formula, space group, system, method, remark, result
orthorhombic Al₇P₆As, "Imm2, #44", "Si_{Al} defect (site 1 of 4), 1 of 14 replaced", BLYP, doubtful, net μ_spin per cell 0.252 μB; maximum local spin moment 0.027 μB
tetragonal lanthanum iridium silver antimonide La₂Ir₃AgSb₄, "P-4m2, #115", "Pt_{Ir} defect (4-fold site), 1 of 12 replaced", r2SCAN, -, length of lattice vector a 4.636 Å; unit-cell parameter c 10.52 Å; average of the 4 shortest interatomic distances from the doping site 2.781 Å; change in average atomic volume 0.286 %
hexagonal V₄C₃Si, "P6₃/mmc, #194", "Ta_{V} defect (6-fold site), with 12.5% tantalum", optB88-vdW, -, average DOS within approximately ±0.4 eV of the Fermi level 0.618 states/eV per atom
stibnite Sb₂S₃, "Pnma, #62", "Ni_{Sb} defect (5-fold site), 1 of 16 replaced", PBEsol+SOC, -, net μ_spin per cell 1.002 μB; maximum local spin moment 0.504 μB; maximum magnitude of the site-projected orbital moment 0.056 μB